Task: estimate the r²SCAN result for a neutral Cu interstitial in Cs2Pt2NiSe4 in Fmmm (36-atom cell, from the pure elements).
Answer: energy of formation 2.16 eV

Q: What does SG4 give for the neutral indium self-interstitial (Inᵢ) in In₃Ga₄As₇ in R3, rhombohedral (vs. pure elements, 28 atoms/cell) (remark: doubtful: it includes the strain energy of another functional's geometry)?
A: The energy of formation is 2.28 eV.

Q: What does PET-OMat-S (machine-learned potential) give for a neutral Sn-on-Sc antisite in YScSn in P4/nmm (24-atom cell, from the pure elements)?
A: The energy of formation is -0.08 eV.

Task: estimate the r2SCAN+SOC result for a neutral titanium vacancy (V_{Ti}) in Zr₂TiC₂ in C2/m, monoclinic (vs. pure elements, 30 atoms/cell) (remark: doubtful: it includes the strain energy of another functional's geometry).
Answer: energy of formation 4.62 eV